DFT results

Formula & System & Theory & Remark & ΔG‡ of TS5 measured from the separated reactants (H-transfer step, 25 °C) [kJ/mol] & ΔG for forming the fifth intermediate, an adduct, from the separate reactants at 25 °C [kJ/mol] & ΔG(INT6) vs. separated reactants (adduct, 25 °C) [kJ/mol] & Gibbs energy of the seventh transition state relative to the separated reactants (2 Si-O bonds form, Si-Si breaks, O-O breaks and H transfer, 25 °C) [kJ/mol] & ΔG$_{PC}$ relative to isolated reactants (T = 25 °C) [kJ/mol] \\
\hline
the aqueous oxidation of the Si-Si bond of SiF3-SiF3 (a cluster model of silicon) by H2O2 & 3 further explicit waters, etchant at 1 mol/L, multistep oxidation & ωB97M-V/SMD//B3LYP-D4 & this method missed its lab check & -0.5 & -4.5 & -8.7 & 9.7 & -599.2 \\